Calculated properties

| compound | symmetry | system | theory | remark | E_f [eV] |
|---|---|---|---|---|---|
| orthorhombic TaNbWAl9 | Fmm2, #42 | neutral antisite W on the Al sublattice (WAl) (next to 8 Al, 2 Nb and 2 Ta), 36-atom cell, μ_i = μ_i(pure element) | rMS-RPBEl | doubtful: it includes the strain energy of another functional's geometry | 1.72 |
| tetragonal BaNb5O8 | P4/m, #83 | neutral interstitial Ar (Ar_i), 28-atom cell, μ_i = μ_i(pure element) | DFT (r2SCAN) | - | 7.07 |
| monoclinic Ba6PtS5 | C2/m, #12 | neutral Ba vacancy (VBa) (site 2 of 2), 36-atom cell, μ_i = μ_i(pure element) | r²SCAN+rVV10 | doubtful: it includes the strain energy of another functional's geometry | 8.00 |
| MgPt2Zn2Ga2 | R-3m | neutral Ga vacancy, 28-atom cell, from the pure elements | SevenNet-l3i5 (machine-learned potential) | - | 1.07 |
| orthorhombic IrPt2CuAl8 | C222, #21 | neutral antisite Cu on the Al sublattice (CuAl) (next to 11 Al, 2 Cu and 2 Pt), 36-atom cell, μ_i = μ_i(pure element) | DFT (r2SCAN) | - | 0.42 |
| tetragonal V2Pd9Bi | P4/mmm, #123 | neutral Pd vacancy (Vac_Pd) (site 3 of 4), 24-atom cell, μ_i = μ_i(pure element) | SevenNet-l3i5 (machine-learned potential) | - | 1.55 |
| monoclinic PtNb2S4Se2 | C2/m, #12 | neutral Nb vacancy (VNb), 27-atom cell, μ_i = μ_i(pure element) | PET-OMAD-S (machine-learned potential) | doubtful: it includes the strain energy of another functional's geometry | 6.25 |
| CdZn4S2Te3 | Cm | neutral S vacancy (next to 4 Zn), 30-atom cell, from the pure elements | PET-OMAD-S (machine-learned potential) | - | 2.95 |
| monoclinic ordered NbW2.5Mo2.5 | C2/m, #12 | neutral W vacancy (VW) (next to 6 Mo and 2 W), 36-atom cell, μ_i = μ_i(pure element) | MS-PBEl | doubtful: it includes the strain energy of another functional's geometry | 4.31 |
| tetragonal VIr6Rh | P4/mmm, #123 | neutral antisite vanadium on the Ir sublattice (next to 8 Ir, 2 Rh and 2 V), 32-atom cell, μ_i = μ_i(pure element) | PET-OMAD-S (machine-learned potential) | - | -1.02 |
| tetragonal SrZn4Si3 | P4/mmm, #123 | neutral Zn vacancy (VZn), 32-atom cell, μ_i = μ_i(pure element) | hybrid DFT (HSE06) | doubtful: it includes the strain energy of another functional's geometry | 0.76 |
| Sr2PdNi3As4 | P-4m2 | neutral Ni vacancy (4-fold site), 30-atom cell, from the pure elements | DFT (r2SCAN) | - | 0.15 |
| trigonal Zr2O | P-31m, #162 | neutral interstitial H (H_i), supercell of 27 atoms, under zirconium-rich conditions | PET-OMat-S (machine-learned potential) | - | -0.55 |
| rhombohedral ordered W0.5Mo0.5 | R3, #146 | neutral Mo vacancy (VMo) (12-fold site), supercell of 32 atoms, under molybdenum-rich conditions | hybrid DFT (HSE06) | doubtful: it includes the strain energy of another functional's geometry | 4.35 |
| monoclinic In5Ga3P6As2 | Pm, #6 | neutral P vacancy (VP) (site 1 of 6), 32-atom cell, μ_i = μ_i(pure element) | hybrid DFT (HSE06) | doubtful: it includes the strain energy of another functional's geometry | 2.50 |
| orthorhombic Ti6InBi | Amm2, #38 | neutral antisite In on the Ti sublattice (InTi) (site 4 of 4), 32-atom cell, μ_i = μ_i(pure element) | DFT (r2SCAN) | - | 0.25 |
| TiSi | Cmcm | neutral Si vacancy, 24-atom cell, Ti-rich | SevenNet-l3i5 (machine-learned potential) | - | 0.47 |
| tetragonal BaAuIn2Ge | I4mm, #107 | neutral antisite In on the Au sublattice (InAu), 25-atom cell, μ_i = μ_i(pure element) | AM05 | doubtful: it includes the strain energy of another functional's geometry | 0.85 |
| rhombohedral In2GaN3 | R3, #146 | neutral Ga vacancy (VGa) (site 2 of 2), 24-atom cell, μ_i = μ_i(pure element) | hybrid DFT (HSE06) | doubtful: it includes the strain energy of another functional's geometry | 7.43 |
| triclinic Sc6Si2Te3Se | P-1, #2 | neutral Te vacancy (VTe) (site 2 of 2), 36-atom cell, μ_i = μ_i(pure element) | DFT-PBEsol | - | 3.47 |
| tetragonal CrRu5Si4 | P4/mmm, #123 | neutral Ru vacancy (VRu) (site 2 of 3), 40-atom cell, μ_i = μ_i(pure element) | PET-OMat-S (machine-learned potential) | not the ground state | 2.10 |
| tetragonal GaAl4P2As3 | I-4m2, #119 | neutral As vacancy (VAs) (site 2 of 2), 50-atom cell, μ_i = μ_i(pure element) | hybrid DFT (HSE06) | - | 4.37 |
| tetragonal Al2SnTe | I-42d, #122 | neutral Sn vacancy (VSn), 32-atom cell, μ_i = μ_i(pure element) | hybrid DFT (HSE06) | doubtful: it includes the strain energy of another functional's geometry | 3.19 |
| SnGe14Si | P3m1 | neutral Si-on-Sn antisite, 64-atom cell, from the pure elements | DFT (r2SCAN) | - | -0.31 |